First-principles data

Compound & Symmetry & Case & Functional & Remark & Result \\
\hline
rhombohedral magnesium gallium selenide & R-3m, rhombohedral & - & PET-OMAD-S+D3(BJ) (machine-learned potential) & without LO-TO splitting & highest zone-center phonon 322 cm⁻¹ \\
tetragonal K1 Li1 Mg1 S2 & I-4m2, tetragonal & - & DFT-LDA & - & formation energy -1.46 eV per atom \\
AgCu2I4 & I-4 & - & r2SCAN meta-GGA & without LO-TO splitting & highest zone-center phonon 162 cm⁻¹ \\
BaMgAsBr & P4/nmm & -2% biaxial strain in the (110) plane & r2SCAN meta-GGA & without LO-TO splitting & highest zone-center phonon 275 cm⁻¹ \\
orthorhombic Nb2 Pd3 & Immm, orthorhombic & - & MACE-MPA-0 (machine-learned potential) & - & volume 16.1 Å³ per atom \\
trigonal Ge5 Si1 & P3m1, trigonal & - & PET-OMat-S (machine-learned potential) & - & volume 23.2 Å³ per atom \\
triclinic Al1 In1 Se3 Te1 Zn1 & P1, triclinic & - & r2SCAN meta-GGA & - & lowest optical phonon at the zone centre (negative if imaginary) 68.42 cm⁻¹; mean electronic relative permittivity 6.727; long-wavelength refractive index (mean over directions) 2.594 \\
monoclinic Cu1 Ga1 Mg1 Se3 & Cm, monoclinic & - & HSE06 hybrid DFT & - & volume 23.5 Å³ per atom \\
rhombohedral Ru3 Si4 W1 & R3, rhombohedral & - & DFT (PBEsol) & - & density of states within about 0.2 eV of the Fermi level 0.572 states/eV per atom; shear modulus (Hill average) 106.7 GPa; Young's modulus (Hill average) 278.3 GPa; elastic constant C11 400.4 GPa; elastic constant C12 157.9 GPa; elastic constant C13 141.1 GPa \\
GaAl4P5 & I-4 & -1.6% biaxial strain in the (001) plane & DFT (PBEsol) & - & volume 20.1 Å³ per atom \\
ZrIrPtNi & Pmmm & - & DFT (PBEsol) & - & density of states within about 0.2 eV of the Fermi level 0.782 states/eV per atom; mean Fermi velocity 2.967 10⁵ m/s; spin polarisation near the Fermi level -5.67 %; shear modulus (Hill average) 118.0 GPa; Young's modulus (Hill average) 304.9 GPa; largest spin moment on one atom 0.094 μB \\
SrSnHgO2Cl2 & Cm & - & DFT (PBEsol) & - & formation energy -1.60 eV per atom \\